DFT results

According to rev-vdW-DF2, CH₃O(ads) on CoSi₂(111) with Si termination has a shortest O-Si distance (adsorbate O, surface Si) of 1.66 Å, a length of the C–H bond in the adsorbed state of 1.10 Å and a length of the C–O bond in the adsorbed state of 1.43 Å.
According to transition-state theory on r2SCAN+rVV10, the reaction Al-N + NH3 → Al-NH2 + H-N of one molecule with one Al-N bond in amorphous-phase AlN (at one 1.84 Å bond picked as typical, with the attacked Al bonded to 4 N, and the leaving N to 4 Al at angles of 85°, 126° and 129° to the bond) (remark: not checked against measurements; a learned potential made the glass; other bonds change too; may be several orders of magnitude too high; the search is unsure in glasses with a metal; the attacked bond doesn't fully break; no tunnelling or back reaction) has a lg k at 25 °C (rate constant k in s⁻¹, reactant molecule already beside the bond) of 2.7.
At the LAK on r2SCAN geometries level, an O atom (bonded to 2 Ga and 1 Zn; 3.95 Å from the defect) at an O vacancy (charge 0; the missing O was bonded to 2 In and 1 Zn; nearest metals In at 2.1 Å, In at 2.2 Å, Zn at 2.5 Å, Zn at 2.8 Å and Zn at 3.6 Å) in low-density amorphous InGaZnO₄ (4.75 g/cm³) (remark: such values missed their lab check; a learned potential made the glass; the sign means little, as η is near 1) shows a ¹⁷O quadrupolar coupling constant C_Q of -3.73 MHz.
According to r²SCAN, the Σ9 (110) twist grain boundary in bcc Nb has a radius of the largest empty sphere, measured to the nearest atom center of 1.98 Å.
According to GGA-PBEsol, In migration by the vacancy mechanism in fcc Ir in Fm-3m (path: the lowest for long-range travel, on Ir's site, paired with a vacancy of Ir) (remark: this method missed its lab check) has a lowest principal value of the migration dipole tensor, P_saddle − ⟨P_ground⟩ with the ground state averaged over its orientations (positive when it dilates the lattice) of -3.0 eV, an intermediate principal value of the saddle-point elastic dipole tensor relative to the orientation-averaged ground state (positive = expansive) of 6.0 eV and a largest eigenvalue of ΔPij = Pij(saddle) − ⟨Pij(ground state)⟩ averaged over orientations (positive for lattice expansion) of 20.9 eV.
At the r2SCAN on HSE06 geometries level, a carbon divacancy in 4H-carborundum (4H polytype, charge -1, spin 1/2, on the quasi-cubic site of C and the quasi-cubic site of C, about C1 symmetry) shows a summed spin population Σρ(C) of 0.25 electrons and a summed spin population Σρ(Si) of 0.75 electrons.
At the r2SCAN-D4/SMD//B3LYP-D4 with no outer waters level, the aqueous equilibrium [Ni(HO2)(H2O)5]⁺ + HO2⁻ ⇌ [Ni(HO2)2(H2O)4] + H2O (ligand, in any protonation state: peroxide) (remark: the same calculation in ωB97M-V/SMD missed its lab check; the method's mean absolute error on like measurements is 8.8 log units) shows a log10 of the stability constant at 25 °C of 9.0.
According to PBEsol on HSE06 geometries, an O vacancy (charge 0; 0.9 Å into the amorphous SiO2 from the Si/SiO2 interface at the channel's lower face; nearest its centre are Si at 1.3 Å, Si at 1.4 Å and O at 2.3 Å) in a stack of HfO₂/SiO₂/(001) Si heterostructure (remark: atoms' shifts narrowly missed their lab check; one small model of the interface) has an initial-state Si 2p binding energy shift due to the defect, for a single atom 3.2 Å from the defect centre of 0.15 eV, an initial-state Si 2p binding energy shift due to the defect, for a single atom 3.3 Å from the defect centre of 0.21 eV, an initial-state O 1s binding energy shift due to the defect, for a single atom 3.3 Å from the defect centre of 0.05 eV, an initial-state Si 2p binding energy shift due to the defect, for a single atom 3.9 Å from the defect centre of 0.03 eV, a defect-induced initial-state Si 2p binding-energy shift averaged over 2 atoms 4.0 Å from the defect center (lower-valued of 2 site types at that distance) of -0.04 eV and a defect-induced chemical shift of the silicon 2p binding energy (initial state, one atom, higher-valued of 2 environments at 4.0 Å from the defect centre) of 0.04 eV.